First-principles data

CaAu2GaGe (calcium gold gallium germanide) [P4/nmm], (100) surface, 4.3 Å film
functional: WC
remark: doubtful: it includes the strain energy of another functional's geometry
E_surf: 0.91 J/m^2

B2 OsSi, neutral Si vacancy (VSi), 32-atom cell, Si-rich
functional: PET-OMAD-S (machine-learned potential)
ΔEf: 1.74 eV

fluorite-type Al2Au, Ir dopant on an Al site (IrAl), 1 in 16
functional: r²SCAN
density of states within about 0.4 eV of the Fermi energy: 0.335 states/eV per atom

Al3InB2As6 [P1], Ga dopant on a B site (GaB) (site 1 of 2), 1 in 8
functional: HSE
theoretical largest gap near EF: 0.682 eV
theoretical occupied-unoccupied gap: 0.682 eV

SnGeSb3O10 [C2]
functional: OFR2
remark: doubtful: it includes the strain energy of another functional's geometry
energy of mixing ΔE_mix (reference states: Sn2Sb3O10 and Ge2Sb3O10, both in space group C2/m): -0.609 meV/atom

Al5NP4 [I-4]
functional: GGA-PBEsol
enthalpy of formation: -0.68 eV atom⁻¹

K2Pd3Te4 (potassium palladium telluride) [Fmmm]
functional: MACE-MPA-0 (machine-learned potential)
enthalpy of formation: -0.63 eV atom⁻¹

Pd2AsTe [P21/c], Ge dopant on an As site (GeAs), 1 in 8
functional: HSE
remark: doubtful: it includes the strain energy of another functional's geometry
substitutional energy: -0.30 eV

NaCr5Se8 (sodium chromium selenide) [C2/m], neutral Se self-interstitial (Se_i), 28-atom cell
functional: SCAN+rVV10
theoretical largest gap near EF: 0.343 eV
theoretical occupied-unoccupied gap: 0.343 eV

Ag2MnSnS4 (silver manganese tin sulfide) [I-42m], Pb dopant on an Ag site (PbAg), 1 in 8
functional: HSE
remark: doubtful: the moment doesn't fit the electron count, so bands are partly filled on this k-mesh
theoretical largest gap near EF: 1.065 eV
theoretical occupied-unoccupied gap: 0.000 eV
total magnetic moment per cell: 19.25 Bohr magnetons
largest local magnetic moment (spin contribution): 4.427 Bohr magnetons
experimental value: undoped Ag2MnSnS4 (monoclinic): band gap = 2.0 eV

La5Ru2Au [Fmmm], neutral Au vacancy, 32-atom cell
functional: r²SCAN
average displacement of first-nearest-neighbor atoms away from the defect site: 0.060 Å
maximum atomic displacement in the host lattice: 0.118 Å

intermetallic RuNiCu2 [R3m]
functional: HSE
remark: doubtful: it includes the strain energy of another functional's geometry
enthalpy of formation: 0.21 eV atom⁻¹